{"compound": "Ir4Mn", "space_group": "I4/m, no. 87", "method": "SevenNet-l3i5 (machine-learned potential)", "remark": "not the ground state", "elastic constant C44 [GPa]": 189.8, "Poisson's ratio (Hill average)": 0.323, "longitudinal speed of sound in a polycrystal [km/s]": 4.908, "transverse speed of sound in a polycrystal [km/s]": 2.509, "elastic Debye temperature [K]": 347.6}
{"compound": "GaNiV", "space_group": "P63/mmc, no. 194", "method": "MACE-MPA-0 (machine-learned potential)", "elastic constant C44 [GPa]": 46.82, "Poisson's ratio (Hill average)": 0.313, "longitudinal speed of sound in a polycrystal [km/s]": 5.457, "transverse speed of sound in a polycrystal [km/s]": 2.846, "elastic Debye temperature [K]": 406.4}
{"compound": "C4HfSiTi2", "space_group": "P3m1, no. 156", "method": "PET-MAD-S 1.6 (machine-learned potential)", "elastic constant C44 [GPa]": 57.80, "Poisson's ratio (Hill average)": 0.342, "longitudinal speed of sound in a polycrystal [km/s]": 6.580, "transverse speed of sound in a polycrystal [km/s]": 3.225, "elastic Debye temperature [K]": 458.2}
{"compound": "Al6CuNiPt2", "space_group": "P3m1, no. 156", "method": "SevenNet-0 (machine-learned potential)", "elastic constant C44 [GPa]": 27.96, "Poisson's ratio (Hill average)": 0.383, "longitudinal speed of sound in a polycrystal [km/s]": 4.949, "transverse speed of sound in a polycrystal [km/s]": 2.158, "elastic Debye temperature [K]": 291.6}
{"compound": "Mo5TaTi2", "space_group": "P42/mmc, no. 131", "method": "EAM (force field)", "elastic constant C44 [GPa]": 104.0, "highest zone-centre vibration of the computed cell [cm⁻¹]": 298.3, "Poisson's ratio (Hill average)": 0.303, "longitudinal speed of sound in a polycrystal [km/s]": 5.887, "transverse speed of sound in a polycrystal [km/s]": 3.129, "elastic Debye temperature [K]": 411.1}
{"compound": "ScTi2Zn6", "space_group": "P6/mmm, no. 191", "method": "PET-MAD-S 1.6 (machine-learned potential)", "elastic constant C44 [GPa]": 45.14, "Poisson's ratio (Hill average)": 0.253, "longitudinal speed of sound in a polycrystal [km/s]": 4.994, "transverse speed of sound in a polycrystal [km/s]": 2.872, "elastic Debye temperature [K]": 380.7}
{"compound": "Cd4ZnSe5", "space_group": "R3m", "method": "Stillinger-Weber (force field)", "elastic constant C44 [GPa]": 26.23, "Poisson's ratio (Hill average)": 0.271, "longitudinal speed of sound in a polycrystal [km/s]": 4.123, "transverse speed of sound in a polycrystal [km/s]": 2.311, "elastic Debye temperature [K]": 256.6}
{"compound": "CrFe2Ni5", "space_group": "I4/mmm", "method": "PET-OMat-S (machine-learned potential)", "elastic constant C44 [GPa]": 129.7, "Poisson's ratio (Hill average)": 0.272, "longitudinal speed of sound in a polycrystal [km/s]": 5.896, "transverse speed of sound in a polycrystal [km/s]": 3.302, "elastic Debye temperature [K]": 489.3}
{"compound": "Sc3SiN", "space_group": "P4/mbm", "method": "PET-OMAD-S (machine-learned potential)", "elastic constant C44 [GPa]": 61.45, "Poisson's ratio (Hill average)": 0.255, "longitudinal speed of sound in a polycrystal [km/s]": 7.544, "transverse speed of sound in a polycrystal [km/s]": 4.326, "elastic Debye temperature [K]": 570.0}
{"compound": "Rh2NiInB", "space_group": "P4/mmm", "method": "GGA-PBEsol", "elastic constant C44 [GPa]": 65.87, "Poisson's ratio (Hill average)": 0.310, "longitudinal speed of sound in a polycrystal [km/s]": 5.760, "transverse speed of sound in a polycrystal [km/s]": 3.019, "elastic Debye temperature [K]": 428.1}
{"compound": "Br4Cs2Mg", "space_group": "I4/mmm, no. 139", "method": "PET-MAD-S 1.6 (machine-learned potential)", "elastic constant C44 [GPa]": 3.77, "Poisson's ratio (Hill average)": 0.304, "longitudinal speed of sound in a polycrystal [km/s]": 2.618, "transverse speed of sound in a polycrystal [km/s]": 1.389, "elastic Debye temperature [K]": 138.8}
{"compound": "Pd7W", "space_group": "I4/mmm, no. 139", "method": "PET-OMat-S (machine-learned potential)", "elastic constant C44 [GPa]": 89.28, "Poisson's ratio (Hill average)": 0.328}
{"compound": "Ni2Ta3", "space_group": "I4/mmm, no. 139", "method": "EAM (force field)", "elastic constant C44 [GPa]": 58.85, "Poisson's ratio (Hill average)": 0.392}
{"compound": "Ba5GaMg4", "space_group": "P4/mmm, no. 123", "method": "PET-OMAD-S (machine-learned potential)", "elastic constant C44 [GPa]": 17.03, "Poisson's ratio (Hill average)": 0.266, "longitudinal speed of sound in a polycrystal [km/s]": 2.894, "transverse speed of sound in a polycrystal [km/s]": 1.634, "elastic Debye temperature [K]": 161.6}
{"compound": "Mn2Fe5Co", "space_group": "P-6m2", "method": "MACE-MPA-0 (machine-learned potential)", "elastic constant C44 [GPa]": 56.40, "Poisson's ratio (Hill average)": 0.297, "longitudinal speed of sound in a polycrystal [km/s]": 5.582, "transverse speed of sound in a polycrystal [km/s]": 3.002, "elastic Debye temperature [K]": 454.1}
{"compound": "Ga2Ir3Zn", "space_group": "P4/mmm, no. 123", "method": "PET-MAD-S 1.6 (machine-learned potential)", "elastic constant C44 [GPa]": 94.20, "Poisson's ratio (Hill average)": 0.301, "longitudinal speed of sound in a polycrystal [km/s]": 4.666, "transverse speed of sound in a polycrystal [km/s]": 2.488, "elastic Debye temperature [K]": 346.2}
{"compound": "NiAu2In", "space_group": "I4/mmm", "method": "SevenNet-l3i5 (machine-learned potential)", "elastic constant C44 [GPa]": 18.55, "Poisson's ratio (Hill average)": 0.441, "longitudinal speed of sound in a polycrystal [km/s]": 3.391, "transverse speed of sound in a polycrystal [km/s]": 1.100, "elastic Debye temperature [K]": 144.2}
{"compound": "Y3MnAl3Ge2", "space_group": "P-62m", "method": "GGA-PBEsol", "elastic constant C44 [GPa]": 96.09, "highest zone-centre vibration of the computed cell [cm⁻¹]": 311.4, "Poisson's ratio (Hill average)": 0.201, "longitudinal speed of sound in a polycrystal [km/s]": 5.944, "transverse speed of sound in a polycrystal [km/s]": 3.638, "elastic Debye temperature [K]": 447.7}
{"compound": "Zr3RuLi2", "space_group": "P4/mmm", "method": "PET-OMAD-S (machine-learned potential)", "elastic constant C44 [GPa]": 42.27, "Poisson's ratio (Hill average)": 0.335, "longitudinal speed of sound in a polycrystal [km/s]": 4.416, "transverse speed of sound in a polycrystal [km/s]": 2.198, "elastic Debye temperature [K]": 281.9}
{"compound": "IrPdRu", "space_group": "P3m1, no. 156", "method": "PET-OMAD-S (machine-learned potential)", "elastic constant C44 [GPa]": 86.47, "Poisson's ratio (Hill average)": 0.301, "longitudinal speed of sound in a polycrystal [km/s]": 5.335, "transverse speed of sound in a polycrystal [km/s]": 2.847, "elastic Debye temperature [K]": 393.3}
{"compound": "CHfN2Zr2", "space_group": "I4/mmm, no. 139", "method": "PET-OMAD-S (machine-learned potential)", "elastic constant C44 [GPa]": 114.8, "Poisson's ratio (Hill average)": 0.242, "longitudinal speed of sound in a polycrystal [km/s]": 6.832, "transverse speed of sound in a polycrystal [km/s]": 3.984, "elastic Debye temperature [K]": 575.5}
{"compound": "Hg3MgSeTe3", "space_group": "R3m, no. 160", "method": "PET-OMAD-S (machine-learned potential)", "elastic constant C44 [GPa]": 8.83, "Poisson's ratio (Hill average)": 0.384, "longitudinal speed of sound in a polycrystal [km/s]": 2.833, "transverse speed of sound in a polycrystal [km/s]": 1.229, "elastic Debye temperature [K]": 129.1}
{"compound": "Co7Ti6", "space_group": "R-3m, no. 166", "method": "MACE-MPA-0 (machine-learned potential)", "elastic constant C44 [GPa]": 40.22, "Poisson's ratio (Hill average)": 0.355, "longitudinal speed of sound in a polycrystal [km/s]": 5.879, "transverse speed of sound in a polycrystal [km/s]": 2.786, "elastic Debye temperature [K]": 395.9}
{"compound": "Ni2Ti", "space_group": "P63/mmc, no. 194", "method": "PET-OMat-S (machine-learned potential)", "elastic constant C44 [GPa]": 38.98, "Poisson's ratio (Hill average)": 0.343, "longitudinal speed of sound in a polycrystal [km/s]": 6.048, "transverse speed of sound in a polycrystal [km/s]": 2.959, "elastic Debye temperature [K]": 426.8}
{"compound": "CoSiSr", "space_group": "P4/nmm, no. 129", "method": "SevenNet-0 (machine-learned potential)", "remark": "doubtful: it relaxed to a cell whose proportions differ from the given one's by over 8%", "elastic constant C44 [GPa]": 17.88, "Poisson's ratio (Hill average)": 0.270, "longitudinal speed of sound in a polycrystal [km/s]": 3.859, "transverse speed of sound in a polycrystal [km/s]": 2.166, "elastic Debye temperature [K]": 256.6}
{"compound": "Rh3Sn4", "space_group": "R-3m, no. 166", "method": "SevenNet-l3i5 (machine-learned potential)", "elastic constant C44 [GPa]": 39.59, "Poisson's ratio (Hill average)": 0.409, "longitudinal speed of sound in a polycrystal [km/s]": 3.959, "transverse speed of sound in a polycrystal [km/s]": 1.554, "elastic Debye temperature [K]": 191.2}
{"compound": "Cs2LiNaTe2", "space_group": "P-4m2, no. 115", "method": "PET-OMat-S+D3(BJ) (machine-learned potential)", "elastic constant C44 [GPa]": 5.66, "Poisson's ratio (Hill average)": 0.295, "longitudinal speed of sound in a polycrystal [km/s]": 2.601, "transverse speed of sound in a polycrystal [km/s]": 1.402, "elastic Debye temperature [K]": 140.3}
{"compound": "Ge5Si", "space_group": "P31m, no. 157", "method": "PET-OMAD-S (machine-learned potential)", "elastic constant C44 [GPa]": 37.56, "Poisson's ratio (Hill average)": 0.242, "Vickers hardness (empirical estimate) [GPa]": 6.581}
{"compound": "ordered Sr0.5Ca0.5Se2", "space_group": "P4/nbm, no. 125", "method": "r²SCAN", "elastic constant C44 [GPa]": 26.05, "Poisson's ratio (Hill average)": 0.249, "longitudinal speed of sound in a polycrystal [km/s]": 4.291, "transverse speed of sound in a polycrystal [km/s]": 2.481, "elastic Debye temperature [K]": 276.0}
{"compound": "ordered Sc0.625Al0.375N", "space_group": "R-3m, no. 166", "method": "MACE-MPA-0 (machine-learned potential)", "elastic constant C44 [GPa]": 133.8, "Poisson's ratio (Hill average)": 0.231}
{"compound": "LiSbSr", "space_group": "P4/nmm, no. 129", "method": "HSE", "elastic constant C44 [GPa]": 27.61, "Poisson's ratio (Hill average)": 0.209, "longitudinal speed of sound in a polycrystal [km/s]": 4.016, "transverse speed of sound in a polycrystal [km/s]": 2.437, "elastic Debye temperature [K]": 264.9}
{"compound": "CoFePt2", "space_group": "I4/mmm, no. 139", "method": "EAM (force field)", "elastic constant C44 [GPa]": 93.55, "Poisson's ratio (Hill average)": 0.376, "longitudinal speed of sound in a polycrystal [km/s]": 4.321, "transverse speed of sound in a polycrystal [km/s]": 1.924, "elastic Debye temperature [K]": 276.0}